Simulation summary

When a bilayer of GaSe-type GaInS2 (S-Ga-In-S from the bottom) on ZrS2 in AbC BaaB stacking (sites lettered from the bottom, anions in capitals, strained to a common lattice) is calculated with HSE06 on r2SCAN+rVV10 geometries (remark: not checked against measurements), the theoretical VBM–CBM gap is 1.54 eV.
When layered hexagonal (held flat) Al0.75Sc0.25N with Ca on 4.17% of the cation sites and Si on 4.17% of the cation sites (stress-free, one quasi-random Al32Sc12Si2Ca2N48 cell) is calculated with LDA (remark: the same calculation in HSE06 missed its lab check), the theoretical VBM–CBM gap (counting any defect levels) is 1.79 eV.
We ran PBEsol on polar orthorhombic (Pca21) ZrO2 with Y on 6.25% of the cation sites and W on 3.12% of the cation sites (stress-free, one quasi-random Zr29Y2WO64 cell) (remark: not checked against measurements) and found that its theoretical VBM–CBM gap (counting any defect levels) is 2.59 eV.
We ran r2SCAN+rVV10 on an NbOI2-type monolayer of NbOI2 (at +2% strain along the halogen-bridged axis with the other axis held, relaxed from a polar start) (remark: not checked against measurements) and found that its theoretical VBM–CBM gap is 1.06 eV.